Computed values

DFT-r2SCAN gives Mo1 N1 Zr1 (P4/nmm, No. 129) an incompressibility of 257 GPa.
r2SCAN+U gives Cu1 Lu2 O14 S2 Te2 (P-1, No. 2) a MFA critical temperature Tc of 4.0 K, a paramagnetic Curie–Weiss temperature of -4.2 K, a magnon bandwidth W of 2.1 meV, a spin-wave velocity vsw (maximum) of 1.7 km s⁻¹ and a smallest spin wave velocity of 0.07 km s⁻¹.
DFT-r2SCAN gives NbW6Mo (Cmmm) a volume-specific absorption cross-section σ_abs/V of a small sphere in H₂O (400–700 nm) of 11 μm²/μm³ and a volume-specific absorption cross-section σ_abs/V of a small sphere in H₂O (700–1350 nm) of 4.4 μm²/μm³.
r2SCAN+rVV10 predicts that Hf2 Te3 (P-1, No. 2) has a mean atoms-in-molecules (AIM) charge on Hf of 1.57 e and a mean atoms-in-molecules (AIM) charge on Te of -1.05 e.
DFT-r2SCAN predicts that Cs1 F3 H1 (P21/c, No. 14) has a NN H–F separation of 1.06 Å, a nearest-neighbour spacing d(F–F) of 1.51 Å and a NN Cs–F separation of 2.97 Å.
r2SCAN+rVV10 gives Cl5 Cs3 Cu1 (Ibam, No. 72) a second-order elastic constant C44 of 11.3 GPa, a second-order elastic constant C55 of 9.7 GPa and a second-order elastic constant C66 of 8.8 GPa.
DFT-r2SCAN gives Hf2 Nb1 Zn1 (P4/mmm, No. 123) a mean atoms-in-molecules (AIM) charge on Hf of 0.75 e, a mean atoms-in-molecules (AIM) charge on Nb of -0.41 e and a mean atoms-in-molecules (AIM) charge on Zn of -1.10 e.
DFT-r2SCAN predicts that La1 Rh2 Sb2 (P4/nmm, No. 129) has a highest spin moment in any atom-centred sphere of 0.40 μB.
DFT-r2SCAN predicts that Co1 Cu2 Ge1 Se4 (I-4, No. 82) has a magnitude of e²qQ/h at the Ge site of 0.973 MHz, a maximum germanium nuclear quadrupole resonance (NQR) frequency of 0.162 MHz, an electric field gradient Vzz at Se of 28.1 ×10²¹ V/m² and an electric field gradient asymmetry η at the selenium nucleus of 0.06.
DFT-r2SCAN gives Ag2 Ir1 Sc3 (Cmmm, No. 65) a second-order elastic constant C44 of 50.2 GPa, a second-order elastic constant C55 of 49.1 GPa and a second-order elastic constant C66 of 25.5 GPa.
r2SCAN+U predicts that F6 Mo1 Sr1 Tl1 (P-31c, No. 163) has an unsigned on-site spin magnetic moment (Mo, w/ SOC) of 1.76 μB and a net spin moment with SOC of 3.00 μB per formula unit.
r2SCAN+rVV10 predicts that Se4 Sn1 Ti1 (P2/m, No. 10) has an occupied Se 4p band center relative to the Fermi level of -2.37 eV.
DFT-r2SCAN gives Co1 Sn3 Y3 (C2/m, No. 12) a bandgap calculated with spin–orbit coupling (SOC) of 0.00 eV.
r2SCAN+rVV10 predicts that Na2Cu2UTe4 (C2/m) has an occupied Te 5s band center relative to the Fermi level of -11.52 eV, a per-atom electron population of the occupied Te(5p) states of 4.7 and an occupied Te 5p band center relative to the Fermi level of -3.11 eV.
DFT-r2SCAN predicts that Mg1 Pd5 Sc4 (P4/mmm, No. 123) has a resistivity × MFP, worst axis of 12.8 ×10⁻¹⁶ Ω m².
DFT-r2SCAN gives Al3 C1 Nb3 (Fd-3m, No. 227) a second-order elastic constant C11 of 360 GPa, a second-order elastic constant C12 of 101 GPa and a second-order elastic constant C44 of 113 GPa.